[r2SCAN+rVV10 shifted to the HSE06 gap] CuIn3Se5 [P1]: RI (long-wavelength limit) = 2.80, ε_inf = 7.84, refractive index at 589 nm = 3.07, Δn (long-wavelength limit) = 0.066, birefringence value (Δn) at λ = 589 nm = 0.145, photon energy at which the direct absorption coefficient reaches 1 μm⁻¹ = 1.25 eV